Computed values

## a-Al2O3 with an OH site density of 7.2 sites/nm², reaction O-H* + AlMe2(OiPr) → O-AlMe2* + iPrOH (AlMe2(OiPr) = isopropoxodimethylaluminium) at a full inhibitor layer of (dimethylamino)trimethylsilane (bound by SiMe3(NMe2) + H* → SiC3H9* + C2H7N; 2.7 per nm²), 1.11 nm² supercell, gas pressure 10 Pa
transition-state theory on ωB97M-V//r²SCAN+rVV10 results
remark: not checked against measurements; one patch of a glass that a learned potential made; the slab has a lower form; the top may be a constrained point on the way into the layer; with estimated vibrations
log10 of the net rate per site in s⁻¹, ignoring competing reactions (150 °C): -0.6
log10 of the net rate per site in s⁻¹, ignoring competing reactions (250 °C): -1.3
log10 of the net rate per site in s⁻¹, ignoring competing reactions (350 °C): -1.8

## hydroxylated wurtzite ZnO(0001), with 5.6 bridging OH per nm², reaction Ru(EtCp)2 → Ru(EtCp)* + EtCp* (Ru(EtCp)2 = bis(ethylcyclopentadienyl)ruthenium), 1.08 nm² cell, gas at 10 Pa
transition-state theory on rev-vdW-DF2//r²SCAN+rVV10 results
remark: this method missed its lab check on sticking probabilities; crowded by its periodic images; the polar slab has an unscreened field; the product can fall back, so it assumes a further step that takes 1 s; the saddle covers only part of the step
log10 of the net rate per site in s⁻¹, ignoring competing reactions (150 °C): -10.3
log10 of the net rate per site in s⁻¹, ignoring competing reactions (250 °C): -9.7
log10 of the net rate per site in s⁻¹, ignoring competing reactions (350 °C): -10.3
log10 of the net rate per site in s⁻¹, ignoring competing reactions (450 °C): -10.7

## a-HfO2 with an OH site density of 6.7 sites/nm², reaction O-H* + Hf(NMe2)4 → O-Hf(NMe2)3* + HNMe2 (Hf(NMe2)4 = tetrakis(dimethylamido)hafnium) at a full inhibitor layer of isopropanol (bound by iPrOH + OH* → C3H7O* + H2O; 5.0 per nm²), 1.19 nm² supercell, gas pressure 10 Pa
transition-state theory on HSE06-D3(BJ)//r²SCAN+rVV10 results
remark: not checked against measurements; from a constrained structure, not a true saddle; one patch of a glass that a learned potential made; the final products' energy is unknown; with estimated vibrations
log10 of the net rate per site in s⁻¹, ignoring competing reactions (150 °C): -49.0
log10 of the net rate per site in s⁻¹, ignoring competing reactions (250 °C): -40.7
log10 of the net rate per site in s⁻¹, ignoring competing reactions (350 °C): -35.0

## product surface of O-H* + WCl5 → O-WCl4* + HCl on methylated amorphous SiO2 (a model for SiOCH with 2.8 Si-CH3 and 1.4 OH per square nanometer), reaction WCl4* + H2 → WHCl3* + HCl, 1.45 nm² supercell, gas pressure 10 Pa
transition-state theory on rev-vdW-DF2//r²SCAN+rVV10 results
remark: not checked against measurements; one patch of a glass that a learned potential made; the reference surface relaxed to a lower form; the slab may have a lower form
log10 of the net rate per site in s⁻¹, ignoring competing reactions (150 °C): -9.5
log10 of the net rate per site in s⁻¹, ignoring competing reactions (250 °C): -7.2
log10 of the net rate per site in s⁻¹, ignoring competing reactions (350 °C): -5.7
log10 of the net rate per site in s⁻¹, ignoring competing reactions (450 °C): -4.5

## bare Cu(111) surface, reaction Ru(tmm)(CO)3 → Ru(tmm)(CO)2* + CO* (Ru(tmm)(CO)3 = tricarbonyl(trimethylenemethane)ruthenium) at a full inhibitor layer of hexanethiol (bound by HexSH → C6H13S* + ½ H2; 6.1 per nm²), 1.48 nm² supercell, gas pressure 10 Pa
transition-state theory on optB88-vdW//r²SCAN+rVV10 results
remark: not checked against measurements; a surface atom is drawn up, over an unknown barrier; from a constrained structure, not a true saddle; the final products' energy is unknown; with estimated vibrations
log10 of the net rate per site in s⁻¹, ignoring competing reactions (150 °C): -99.0
log10 of the net rate per site in s⁻¹, ignoring competing reactions (250 °C): -80.3
log10 of the net rate per site in s⁻¹, ignoring competing reactions (350 °C): -67.6

## pristine (100) surface of TiN, reaction HfCl4 → HfCl3* + Cl* at a full inhibitor layer of aniline (bound by aniline → C6H6N* + ½ H2; 4.5 per nm²), less one molecule per cell,, 1.78 nm² supercell, gas pressure 10 Pa
transition-state theory on r²SCAN+rVV10 results
remark: not checked against measurements; from a constrained structure, not a true saddle; the top may be a constrained point on the way into the layer; with estimated vibrations
log10 of the net rate per site in s⁻¹, ignoring competing reactions (150 °C): 1.2
log10 of the net rate per site in s⁻¹, ignoring competing reactions (250 °C): 0.8
log10 of the net rate per site in s⁻¹, ignoring competing reactions (350 °C): 0.6

## native oxide of tungsten, modeled as amorphous WO3 with 4.1 OH per nm², reaction O-H* + Si(nPr)(OMe)3 → O-Si(nPr)(OMe)2* + MeOH (Si(nPr)(OMe)3 = trimethoxy(propyl)silane), 1.46 nm² supercell, gas pressure 10 Pa
transition-state theory on rev-vdW-DF2//r²SCAN+rVV10 results
remark: this method missed its lab check on sticking probabilities; a higher saddle may lie on the way; an approximate top, which may be no true saddle; one patch of a glass that a learned potential made; with estimated vibrations
log10 of the net rate per site in s⁻¹, ignoring competing reactions (150 °C): -1.2
log10 of the net rate per site in s⁻¹, ignoring competing reactions (250 °C): -1.9
log10 of the net rate per site in s⁻¹, ignoring competing reactions (350 °C): -2.3
log10 of the net rate per site in s⁻¹, ignoring competing reactions (450 °C): -2.6

## non-crystalline RuO2 skin on Ru(0001) carrying 3.8 OH groups per nm² (native oxide of ruthenium, modelled), reaction Ru(EtCp)2 → Ru(EtCp)* + EtCp* (Ru(EtCp)2 = bis(ethylcyclopentadienyl)ruthenium), 1.57 nm² supercell, gas pressure 10 Pa
transition-state theory on r²SCAN+rVV10 results
remark: this method missed its lab check on sticking probabilities; a lower path may exist; one patch of a glass that a learned potential made; the product can fall back, so it assumes a further step that takes 1 s; the saddle covers only part of the step; with estimated vibrations
log10 of the net rate per site in s⁻¹, ignoring competing reactions (150 °C): -19.8
log10 of the net rate per site in s⁻¹, ignoring competing reactions (250 °C): -18.2
log10 of the net rate per site in s⁻¹, ignoring competing reactions (350 °C): -17.7
log10 of the net rate per site in s⁻¹, ignoring competing reactions (450 °C): -17.3

## Ru(0001) + (2×2)-O_hcp at θ = 1/4, reaction [C4H9S]* + MoO2Cl2 → Cl* + [C4H9S]MoO2Cl at a full inhibitor layer of butanethiol (bound by BuSH → C4H9S* + ½ H2; 5.7 per nm²), 1.76 nm² supercell, gas pressure 10 Pa
transition-state theory on rev-vdW-DF2//r²SCAN+rVV10 results
remark: not checked against measurements; from a constrained structure, not a true saddle; the top may be a constrained point on the way into the layer; with estimated vibrations
log10 of the net rate per site in s⁻¹, ignoring competing reactions (250 °C): -21.0
log10 of the net rate per site in s⁻¹, ignoring competing reactions (400 °C): -16.3
log10 of the net rate per site in s⁻¹, ignoring competing reactions (550 °C): -13.2

## a-Si3N4 with 4.3 NH2/nm² and 4.3 NH/nm², reaction [C8H17O3P]H* + HfCp(NMe2)3 → [C8H17O3P]Hf(C5H5)(NMe2)2* + HNMe2 (HfCp(NMe2)3 = (cyclopentadienyl)tris(dimethylamido)hafnium) at a full inhibitor layer of octylphosphonic acid (bound by OctPO3H2 + NH2* → PC8H18O3* + NH3; 4.3 per nm²), 1.16 nm² supercell, gas pressure 10 Pa
transition-state theory on ωB97M-V//r²SCAN+rVV10 results
remark: not checked against measurements; from a constrained structure, not a true saddle; its edge-sharing tetrahedra may be unusually reactive; one patch of a glass that a learned potential made; the final products' energy is unknown; the slab has a lower form; with estimated vibrations
log10 of the net rate per site in s⁻¹, ignoring competing reactions (150 °C): -57.0
log10 of the net rate per site in s⁻¹, ignoring competing reactions (250 °C): -47.0
log10 of the net rate per site in s⁻¹, ignoring competing reactions (350 °C): -40.1

## bare W(110), reaction [C6H6N]* + MoO2Cl2 → Cl* + [C6H6N]MoO2Cl* at a full inhibitor layer of aniline (bound by aniline → C6H6N* + ½ H2; 2.7 per nm²), 1.48 nm² cell, gas at 10 Pa
transition-state theory on rev-vdW-DF2//r²SCAN+rVV10 results
remark: not checked against measurements; no saddle was found; the product can fall back, so it assumes a further step that takes 1 s; the products lie above the transition state; with estimated vibrations
log10 of the net rate per site in s⁻¹, ignoring competing reactions (250 °C): -17.4
log10 of the net rate per site in s⁻¹, ignoring competing reactions (400 °C): -13.5
log10 of the net rate per site in s⁻¹, ignoring competing reactions (550 °C): -11.2

## amorphous InGaZnO4 with 6.9 OH per nm², reaction Hf(MeCp)2Me(OMe) → Hf(MeCp)2(OMe)* + Me* (with one of the surface's OH pulled off it and onto the Hf in the product's settled form, so that the unit has no bond to the surface; Hf(MeCp)2Me(OMe) = methoxo(methyl)bis(methylcyclopentadienyl)hafnium), 1.16 nm² cell, gas at 10 Pa
transition-state theory on HSE06-D3(BJ)//r²SCAN+rVV10 results
remark: r2SCAN+rVV10 missed its lab check on sticking probabilities; a product has no bond to the surface, and might desorb; one patch of a glass that a learned potential made; the product can fall back, so it assumes a further step that takes 1 s; the slab has a lower form; with estimated vibrations
log10 of the net rate per site in s⁻¹, ignoring competing reactions (150 °C): 4.1
log10 of the net rate per site in s⁻¹, ignoring competing reactions (250 °C): 3.2
log10 of the net rate per site in s⁻¹, ignoring competing reactions (350 °C): 1.3
log10 of the net rate per site in s⁻¹, ignoring competing reactions (450 °C): -1.3

## bare Mo(110) surface, reaction MoO2Cl2 → MoOCl2* + O* at a full inhibitor layer of CF3C2H4SH (bound by CF3C2H4SH → C3H4SF3* + ½ H2; 5.9 per nm²), 1.54 nm² supercell, gas pressure 10 Pa
transition-state theory on optB88-vdW//r²SCAN+rVV10 results
remark: not checked against measurements; from a constrained structure, not a true saddle; its electronic state is in doubt; the final products' energy is unknown; the top may be a constrained point on the way into the layer; with estimated vibrations
log10 of the net rate per site in s⁻¹, ignoring competing reactions (250 °C): -37.8
log10 of the net rate per site in s⁻¹, ignoring competing reactions (400 °C): -29.6
log10 of the net rate per site in s⁻¹, ignoring competing reactions (550 °C): -24.3

## Si(100)-(2×1), with one H on each dimer atom, carrying the product of Si-H* + MoO2Cl2 → Si-MoO2Cl* + HCl (with one of its O inserted into a bond of the surface), reaction MoOCl(μ-O)* + H2 → MoHCl(OH)(μ-O)*, 1.18 nm² supercell, gas pressure 10 Pa
transition-state theory on optB88-vdW//r²SCAN+rVV10 results
remark: not checked against measurements; a barrierless path may exist; a spin crossing wasn't calculated; a structure isn't fully relaxed; its electronic state is in doubt; the path runs on past a lower product; the path was followed in a higher electronic state; the precursor's own reaction is doubtful; the product can fall back, so it assumes a further step that takes 1 s
log10 of the net rate per site in s⁻¹, ignoring competing reactions (150 °C): -11.9
log10 of the net rate per site in s⁻¹, ignoring competing reactions (250 °C): -11.5
log10 of the net rate per site in s⁻¹, ignoring competing reactions (350 °C): -11.2
log10 of the net rate per site in s⁻¹, ignoring competing reactions (450 °C): -10.9

## native cobalt oxide, modelled as wurtzite CoO(0001) with 5.7 bridging OH/nm², reaction Mo(NtBu)2(NMe2)2 → Mo(NtBu)2(NMe2)* + NMe2* (Mo(NtBu)2(NMe2)2 = bis(tert-butylimido)bis(dimethylamido)molybdenum), 1.40 nm² supercell, gas pressure 10 Pa
transition-state theory on rev-vdW-DF2//r²SCAN+rVV10 results
remark: this method missed its lab check on sticking probabilities; a lower path may exist; the product can fall back, so it assumes a further step that takes 1 s; this method nearly closes the oxide's gap; with estimated vibrations
log10 of the net rate per site in s⁻¹, ignoring competing reactions (150 °C): -2.7
log10 of the net rate per site in s⁻¹, ignoring competing reactions (250 °C): -5.9
log10 of the net rate per site in s⁻¹, ignoring competing reactions (350 °C): -8.1
log10 of the net rate per site in s⁻¹, ignoring competing reactions (450 °C): -9.6

## H/Si0.5Ge0.5(100)-(2×1) (two H per dimer, one on each atom), reaction Ge-H* + Ru(tmm)(CO)3 → Ge-Ru(CO)3(tmm·H)* (Ru(tmm)(CO)3 = tricarbonyl(trimethylenemethane)ruthenium), 1.22 nm² supercell, gas pressure 10 Pa
transition-state theory on rev-vdW-DF2//r²SCAN+rVV10 results
remark: this method missed its lab check on sticking probabilities; a higher saddle may lie on the way; an unconfirmed saddle; from a constrained structure, not a true saddle; one random arrangement of the alloy
log10 of the net rate per site in s⁻¹, ignoring competing reactions (150 °C): -11.9
log10 of the net rate per site in s⁻¹, ignoring competing reactions (250 °C): -9.6
log10 of the net rate per site in s⁻¹, ignoring competing reactions (350 °C): -8.0
log10 of the net rate per site in s⁻¹, ignoring competing reactions (450 °C): -8.0

## bare TaN(100) (cubic, distorted), reaction Si(nPr)(OMe)3 → C6H15O3Si* + H* (by C-H scission, with the H going to the surface's N; Si(nPr)(OMe)3 = trimethoxy(propyl)silane), 1.54 nm² supercell, gas pressure 10 Pa
transition-state theory on optB88-vdW//r²SCAN+rVV10 results
remark: r2SCAN+rVV10 missed its lab check on sticking probabilities; a structure isn't fully relaxed; its electronic state is in doubt; the ideal slab's distortion is peculiar to this cell; the product can fall back, so it assumes a further step that takes 1 s; with estimated vibrations
log10 of the net rate per site in s⁻¹, ignoring competing reactions (150 °C): -7.8
log10 of the net rate per site in s⁻¹, ignoring competing reactions (250 °C): -6.6
log10 of the net rate per site in s⁻¹, ignoring competing reactions (350 °C): -5.8
log10 of the net rate per site in s⁻¹, ignoring competing reactions (450 °C): -5.2

## pristine (110) surface of NiAl, reaction [C6H6N]* + MoO2Cl2 → Cl* + [C6H6N]MoO2Cl at a full inhibitor layer of aniline (bound by aniline → C6H6N* + ½ H2; 4.3 per nm²), 0.92 nm² supercell, gas pressure 10 Pa
transition-state theory on rev-vdW-DF2//r²SCAN+rVV10 results
remark: not checked against measurements; from a constrained structure, not a true saddle; the top may be a constrained point on the way into the layer; with estimated vibrations
log10 of the net rate per site in s⁻¹, ignoring competing reactions (250 °C): -13.1
log10 of the net rate per site in s⁻¹, ignoring competing reactions (400 °C): -10.4
log10 of the net rate per site in s⁻¹, ignoring competing reactions (550 °C): -8.7